cubic InAs (space group F-43m, no. 216), under [110] uniaxial compressive stress by r²SCAN (remark: past the first instability in r2SCAN) -> distance between the In-As neighbours that the load stretches most (at 14% compressive strain) 2.624 Å, distance between the In-As neighbours that the load stretches most (at 16% compressive strain) 2.621 Å, distance between the In-As neighbours that the load stretches most (at 18% compressive strain) 2.625 Å, distance between the In-As neighbours that the load stretches most (at 19% compressive strain) 2.630 Å, distance between the In-As neighbours that the load stretches most (at 20% compressive strain) 2.643 Å